Simulation summary

In3PAs2 [Imm2], (100) surface, 4.3 Å film / WC (remark: doubtful: it includes the strain energy of another functional's geometry) / surface energy σ: 0.5 J/m2
V2Sr3AsO7 [Cm], middle one of the dopant pairs / DFT (PBEsol) / M_tot per cell: 2 Bohr magnetons / largest single-site spin moment (m_max): 0.532 Bohr magnetons
(11-20) ZnHgSeTe surface [P3m1], 4.3 Å thick / HSE06 hybrid DFT / conduction band minimum below the vacuum level: 3.4 eV
PtSnTaS6 [P1], point defect Nb(Ta), sublattice concentration 1/4 / r2SCAN+rVV10 (remark: doubtful: the cells may differ in a second way, such as a distortion that only some of them made, so their differences needn't come from the stated change) / mean density of states in a window of roughly ±0.4 eV centred on EF: 0.230 states/eV per atom
Ba2SiSe4 [P2_1/m], point defect Ge(Si), sublattice concentration 1/4 / DFT (PBEsol) / energy of substitution: 0.8 eV
GaCu4Pt [P-3m1] / AM05 (remark: doubtful: it includes the strain energy of another functional's geometry) / formation energy: -0.1 eV/atom
BaCaSn, (001) film, about 10 Å thick / MVS / conduction band minimum below the vacuum level: 1.6 eV
TiVMo2N4 [P-6m2] / r2SCAN+SOC / mean density of states in a window of roughly ±0.4 eV centred on EF: 0.389 states/eV per atom